Computed values

| crystal | symmetry | system | functional | remark | result |
|---|---|---|---|---|---|
| amorphous SiOₓ with x = 1.75 (modelled as Si40O70) | - | reaction Si-O + HBr → Si-Br + H-O of one molecule with one Si-O bond, mean over 3 typical bonds | r²SCAN+rVV10 | this method missed its lab check on reaction energies; the glass is a bond-switching model; at some sites the attacked bond doesn't fully break | reaction energy (from the free gas and the empty glass, negative if favourable) 1.31 eV |
| monoclinic hafnium dioxide | P2₁/c | Ba_Hf–Zr_Hf pair, charge -1, spin 1/2, about C1 symmetry, nucleus: Hf with 7 O at 1.98 to 2.31 Å, 2.29 Å from the atom with the most spin | PBEsol on HSE06 geometries | this charge is never the stable one; the isotropic part lacks core polarization | isotropic ¹⁷⁷Hf hyperfine coupling a -15.0 MHz; axial ¹⁷⁷Hf hyperfine coupling b (A∥ = a + 2b) -0.42 MHz |
| formation of GeCl(GeH₃)₃ and GeH₃(OH) from HCl and Ge(GeH₃)₃(OGeH₃) in aqueous solution | - | undissociated molecules at 1 mol/L in pure water, no explicit solvent | r²SCAN-D4/SMD//B3LYP-D4 | checked against only a few measurements | Gibbs energy of reaction at 25 °C -64.1 kJ/mol |
| the reactant complex of the gas-phase abstraction Ru(CH2CHCHCH2)(PhEt) + NH2 → Ru(cyclo[C(CH2CH2)CHCHCHCHCH])(CH2CHCHCH2) + NH3 | - | doublet; PhEt: ethylbenzene | r²SCAN-D4//ωB97X-D3(BJ) | not checked against measurements | enthalpy at 298 K relative to the separated reactants -15.2 kJ/mol |
| bare AlN(101̄0) surface | - | reaction H2O(g) → OH* + H* (dissociative adsorption; OH goes to the Al atom and H to the N atom) at two top atoms that face each other across a trough (bare Al and bare N), 1.23 nm² cell | r²SCAN+rVV10 | this method missed its lab check on barriers; no saddle was found | activation barrier (from the start of the path) 0.00 eV |
| product complex of the vapor-phase ligand redistribution TaH(CH₃O)₄ + SiH₄ → TaH₂(CH₃O)₃ + SiH₃OCH₃ | - | singlet | ωB97X-D3(BJ) | - | Si-O distance (bond that the reaction forms) 1.69 Å; Si-O Mayer bond order (bond that the reaction forms) 0.89 |
| amorphous indium zinc oxide with an atomic In:Zn ratio of 1:3 | - | Zn atom (bonded to 4 O; 3.55 Å from the defect) (the higher in coupling of 2 such) at interstitial H (charge -1; as H on metal; nearest metals Zn at 1.6 Å, In at 1.9 Å, Zn at 2.7 Å, Zn at 3.0 Å and Zn at 3.1 Å) | HSE06 on r²SCAN geometries | such values missed their lab check; a learned potential made the glass; usually not the lowest form at this charge | quadrupole coupling C_Q of ⁶⁷Zn 27.7 MHz |
| wurtzite ZnO with Cd on 8.33% of the cation sites | - | (0001) film at +1% biaxial strain, one quasi-random Zn44Cd4O48 cell | DFT (LDA) | not checked against measurements | lattice constant a 3.250 Å; lattice constant c 5.133 Å |